With HSE06 ΔSCF on r2SCAN+rVV10 geometries, we obtain for an N atom (in C2H10HfN3; bonded to 2 C and Hf; accepting an H bond from N) of the adsorbed product of the step N-Hf(NH2)(NMe2)2* + NH3 → N-Hf(NH2)2(NMe2)* + HNMe2 (earlier: Hf(NMe2)4 binds at N-H and loses NMe2 as HNMe2, then NH3 replaces the grafted group's NMe2 with NH2, releasing HNMe2) on β-Si3N4(0001) termination carrying 6.0 NH2 + 6.0 NH per nm² (adsorption density 0.67 nm⁻²) (remark: not checked against measurements; the product may have lower forms) a core-level N 1s binding-energy shift (relative to N bonded to 2 C and Hf in gaseous Hf(NMe2)4) of -1.74 eV.

With HSE06 ΔSCF, we obtain for an N atom (bonded to 3 Si at 1.61 to 1.72 Å; 3.4 Å from the defect's centre; 5.6 Å into the amorphous Si3N4 from the interface at the N face (000-1) of Al0.25Ga0.75N) at an N vacancy (charge -1; 3.4 Å into the amorphous Si3N4 from the interface at the metal face (0001) of Al0.25Ga0.75N) in a stack of slab of Al0.25Ga0.75N with Si3N4-covered polar faces (remark: atoms' shifts narrowly missed their lab check; one small model of the interface) a core-level N 1s binding-energy shift (relative to the same atom without the defect) of -0.89 eV.